Crystal & Space group & System & Functional & Computed band gap [eV] & experiment \\
\hline
InGaAl6P4As4 & Imm2 & - & DSH & 1.9 & - \\
Sr2HfTe4 (strontium hafnium telluride) & Pbam & (010)-oriented surface, film thickness 13.1 Å & HSE12s & 1.4 & - \\
Ta2Co3Sn & - & (10-10) film, about 13 Å thick (on the ordered crystal's own axes), with Fe for the outermost Co & r²SCAN & 0.0 & - \\
ZnTa2O6 (zinc tantalate) & P42/mnm & (001)-oriented surface, film thickness 9.2 Å & r²SCAN & 3.3 & bulk ZnTa2O6 (Pbcn): band gap 4.36 eV \\
Ba-Pt-Zn compound BaPtZn & P-6m2 & (11-20)-oriented surface, film thickness 17.5 Å & r²SCAN+SOC & 0.0 & - \\
Zn2SiF8 & C2/m & (010)-oriented surface, film thickness 9.7 Å & HSE & 6.0 & - \\
Ga3AlP2As2 & Fmm2 & - & r²SCANh & 2.0 & - \\
BaCrO4 (barium chromate(VI)) & I41/a & - & DD-RSH-CAM & 5.9 & BaCrO4 (Pnma): band gap 2.63 eV \\
Rh2O3 & Pbcn & (100) surface, 3.6 Å film & r²SCAN+SOC & 0.5 & bulk Rh2O3 (corundum, R-3c): optical gap 1.22 eV (298 K, indirect, reflectance) \\
YAlO3 & Pmc21 & (110) surface, 11.8 Å film & HSEsol & 5.2 & - \\
Mg2SnSiAs4 & I-4 & (100)-oriented surface, film thickness 15.0 Å & MS2 & 1.3 & - \\
Cd5ZnSe6 & P31m & (10-10) surface, 6.4 Å film & DFT-LDA & 1.6 & - \\
TiIrO4 & I41md & (110) surface, 9.3 Å film & r²SCAN & 0.2 & - \\
RaMg2S3 (radium magnesium sulfide) & Immm & (010)-oriented surface, film thickness 10.4 Å & HSE & 3.3 & - \\
Ti-Ni compound TiNi5 & - & film with its surfaces parallel to the (010) planes, ca. 10 Å thick, outermost nickel exchanged for palladium & BEEF-vdW & 0.0 & - \\
HfZrH4S4 & C2/m & - & BEEF-vdW & 1.3 & - \\